First-principles data

Na$_{10}$CaSn$_{12}$ (space group I-43m, cubic) / r2SCAN shifted to the HSE06 gap / refractive index at long wavelengths 3.82 / electronic permittivity 14.6 / refractive index at 589 nm 4.85 / onset of direct absorption at 1 per μm 1.05 eV / calculated onset above band gap 0.02 eV / onset of direct absorption at 10 per μm 1.34 eV
Hf4SnTe5 (space group C2/m) / HSE06 / calculated band gap with spin-orbit coupling 0.00 eV
Pt$_{9}$AuGa$_{2}$ (space group P4/mmm, tetragonal) / r2SCAN / states at Fermi level with spin-orbit coupling 0.96 per eV per atom
Na$_{2}$CeCrF$_{8}$ (space group P-1, triclinic) / r2SCAN+U / distance to the next valence band of its spin 2.26 eV
Sr$_{2}$UN$_{3}$ (space group Fddd, orthorhombic) / r2SCAN / electron mass (along a) 0.70 m_e / electron mass (along c) 0.91 m_e / electron mass (along b) 1.1 m_e
HgCdSeS (space group R3m) / r2SCAN+rVV10 / elastic constant (C11) 81.7 GPa / elastic constant (C12) 47.8 GPa / elastic constant (C13) 43.4 GPa / elastic constant (C33) 86.3 GPa / elastic constant (C44) 12.0 GPa / elastic constant (C14) -6.8 GPa
Hf$_{2}$IrZn (space group P4/mmm, tetragonal) / r2SCAN / interband ε2 (0.5 eV) 49 / interband ε2 (0.75 eV) 42 / interband ε2 (1 eV) 23 / interband ε2 (1.25 eV) 19 / interband ε2 (1.5 eV) 25 / interband ε2 (2 eV) 22
SrZrGeO5 (space group C2/c) / r2SCAN / mean electron mass 0.57 electron masses
BaSrRhO$_{3}$ (space group C2/m, monoclinic) / r2SCAN / magnetisation 0.12 T / spin polarisation at Fermi level -78 %
ScPd$_{4}$Cu (space group C2/m, monoclinic) / r2SCAN / nearest neighbours (Pd–Cu) 2.68 Å / nearest neighbours (Sc–Pd) 2.72 Å
C$_{4}$H$_{9}$ClO$_{2}$S (space group P2$_{1}$/c, monoclinic) / r2SCAN+rVV10 / mean electron mass 6.00 electron masses
Na$_{3}$La$_{2}$ScSe$_{6}$ (space group C2/m, monoclinic) / r2SCAN+rVV10 / electron mass (along b) 0.59 m_e / electron mass (at 9° from [101]) 0.66 m_e / electron mass (at 9° from [10−1]) 1.0 m_e